Simulation summary

PBE+D3 gives trigonal Na2LiGa3S3Se3 [P31m] (P31m order with 33% unlike pairs) (remark: doubtful: it includes the strain energy of another functional's geometry) an energy relative to the P31m order with 67% unlike pairs of -5.905 meV/atom.
DFT-LDA gives Mg3SiGe2N6 [P31c] (remark: doubtful: it includes the strain energy of another functional's geometry) an energy relative to the P31m order with 67% unlike pairs of 2.369 meV/atom.